Computed values

| compound | symmetry | system | functional | remark | result | experiment |
|---|---|---|---|---|---|---|
| Cd1 Mg3 Se6 Zn2 | P3m1, no. 156 | neutral Mg_Zn (site 2 of 2), 36-site supercell, all Δμ = 0 relative to the elemental phases | r2SCAN meta-GGA | - | E_f -1.3 eV | - |
| Cu2 S1 | Cmcm, no. 63 | As_S, on 1 of 8 sublattice sites | DFT-LDA | doubtful: it includes the strain energy of another functional's geometry | ΔE_sub 1.3 eV | - |
| sperrylite (PtAs₂) | - | - | PBE0 | - | theoretical largest spacing between adjacent energy levels near the Fermi level 1.429 eV; theoretical E_gap (HOMO-LUMO) 1.429 eV | band gap = 0.55 eV |
| Mg6 O7 Zn1 | C2/m, no. 12 | neutral Zn_Mg (site 2 of 3), 42-site supercell, all Δμ = 0 relative to the elemental phases | r2SCAN meta-GGA | doubtful: it includes the strain energy of another functional's geometry | E_f 2.9 eV | - |